At the PBEsol ΔSCF on r2SCAN+rVV10 geometries level, a surface Zn atom (bonded to 3 O, and to O of the adsorbate; 1.5 Å below the adsorbate-free surface's top heavy atom) beside reacted H2O2 (split into HO2 (on Zn) and H (on O)) on bare a-InGaZnO4 (surface concentration Γ = 0.86 nm⁻²) (remark: its lab check passed, but had no case like this; one small patch, and a learned potential made the glass; its calibration, in a metal, may not carry over; other products may be lower) shows a Zn 2p3/2 core-electron binding energy (CEBE) from the adsorbate-free substrate's vacuum level on a scale anchored to one measured line of 1027.14 eV.